RPBE gives the Cu₂AgAsTe₄ (112) surface (I4̄2m, No. 121) (remark: relaxed again to a volume 9% larger than its try's) an adsorption energy of OH by RPBE of 0.49 eV, an adsorption energy of OOH by RPBE of 3.78 eV and an adsorption energy of OH less that of OOH by RPBE of -3.289 eV.
RPBE gives Mg6In2N (P4/mmm) an adsorption energy of OH by RPBE of -1.49 eV, an adsorption energy of Cl by RPBE of -1.97 eV and an adsorption energy of Cl less that of OH by RPBE of -0.487 eV.
RPBE predicts that the (10-11) surface of BaAgZn (P-6m2) (slab: large) (remark: relaxed again to a volume 8% larger than its try's) has an adsorption energy of OH by RPBE of -1.28 eV.
RPBE gives the Zn₄Mg₆Ba (101̄0) surface (P6̄m2, No. 187) an adsorption energy of OH by RPBE of -1.48 eV, an adsorption energy of Cl by RPBE of -2.48 eV and an adsorption energy of Cl less that of OH by RPBE of -0.997 eV.
RPBE predicts that the Pd₃Ge₂ (130) surface (Cmcm, No. 63) has an adsorption energy of OH by RPBE of 0.29 eV, an adsorption energy of OOH by RPBE of 3.65 eV and an adsorption energy of OH less that of OOH by RPBE of -3.356 eV.
RPBE gives the AuPd₂ (001) surface (C2/c, No. 15) (slab: large) an adsorption energy of OH by RPBE of 1.08 eV, an adsorption energy of OOH by RPBE of 4.12 eV and an adsorption energy of OH less that of OOH by RPBE of -3.043 eV.
RPBE gives the InPtMg (111) surface (F4̄3m, No. 216) an adsorption energy of OH by RPBE of -0.45 eV.
RPBE predicts that the (001) surface of Ca2Pd2Ag (Immm) has an adsorption energy of OH by RPBE of -1.64 eV, an adsorption energy of OOH by RPBE of 1.54 eV and an adsorption energy of OH less that of OOH by RPBE of -3.18 eV.
RPBE gives the (11-1) surface of NiIr3O6 (P2/m) an adsorption energy of OH by RPBE of -0.02 eV, an adsorption energy of OOH by RPBE of 3.15 eV and an adsorption energy of OH less that of OOH by RPBE of -3.174 eV.
RPBE predicts that the 1T-titanium(IV) telluride (0001) surface (P3̄m1, No. 164) (slab: large) has an adsorption energy of OH by RPBE of 1.63 eV.
RPBE predicts that the SnCu₂Te₃ (101) surface (Imm2, No. 44) (remark: relaxed again to a volume 9% larger than its try's) has an adsorption energy of OH by RPBE of 0.32 eV, an adsorption energy of OOH by RPBE of 3.73 eV and an adsorption energy of OH less that of OOH by RPBE of -3.411 eV.
RPBE gives the ThSi2-type yttrium disilicide (105) surface (I4₁/amd, No. 141) (slab: large) an adsorption energy of OH by RPBE of -0.59 eV.
RPBE predicts that the (112) surface of LaZn2Al2 (I4/mmm) has an adsorption energy of OH by RPBE of -0.82 eV, an adsorption energy of Cl by RPBE of -1.53 eV and an adsorption energy of Cl less that of OH by RPBE of -0.715 eV.
RPBE predicts that the gold diantimonide (100) surface (C2/c, No. 15) (slab: large) (remark: relaxed again to an a axis 6% longer than its try's) has an adsorption energy of OH by RPBE of 0.21 eV, an adsorption energy of CH3 by RPBE of 0.61 eV and an adsorption energy of OH less that of CH3 by RPBE of -0.40 eV.
RPBE predicts that the stannite CZGeSe (001) surface (I4̄2m, No. 121) (remark: relaxed again to a volume 9% larger than its try's) has an adsorption energy of OH by RPBE of 1.25 eV, an adsorption energy of OOH by RPBE of 4.32 eV and an adsorption energy of OH less that of OOH by RPBE of -3.063 eV.
RPBE predicts that the ZnGd (110) surface (Pm3̄m, No. 221) has an adsorption energy of OH by RPBE of -1.86 eV, an adsorption energy of Cl by RPBE of -2.41 eV and an adsorption energy of Cl less that of OH by RPBE of -0.543 eV.
RPBE predicts that the trinickel diborate kotoite (011) surface has an adsorption energy of OH by RPBE of 0.87 eV.
RPBE gives the Zr₃HfC₂ (0001) surface (R3̄m, No. 166) (slab: large) an adsorption energy of OH by RPBE of -2.458 eV.
RPBE predicts that the (102) surface of Cu2CdGeTe4 (I-42m) (remark: relaxed again to a volume 9% larger than its try's) has an adsorption energy of OH by RPBE of -0.32 eV, an adsorption energy of CO by RPBE of -0.44 eV and an adsorption energy of OH less that of CO by RPBE of 0.13 eV.
RPBE gives the orthorhombic perovskite calcium iridate (010) surface an adsorption energy of OH by RPBE of 0.32 eV, an adsorption energy of OOH by RPBE of 3.28 eV and an adsorption energy of OH less that of OOH by RPBE of -2.962 eV.
RPBE gives the (100) surface of AgIrTe4 (P2/m) an adsorption energy of OH by RPBE of 0.46 eV, an adsorption energy of OOH by RPBE of 3.77 eV and an adsorption energy of OH less that of OOH by RPBE of -3.314 eV.
RPBE gives the (311) surface of Er2Pd5Au5 (C2/m) an adsorption energy of OH by RPBE of -0.62 eV.
RPBE predicts that MoZrSi (Pnma, No. 62) (remark: −1.80 eV on another face) has an adsorption energy of OH by RPBE of -1.227 eV.
RPBE predicts that the InCdAg₃ (103̄) surface (P2₁/m, No. 11) (slab: large) (remark: relaxed again to a volume 9% larger than its try's) has an adsorption energy of OH by RPBE of 0.45 eV, an adsorption energy of OOH by RPBE of 3.85 eV and an adsorption energy of OH less that of OOH by RPBE of -3.396 eV.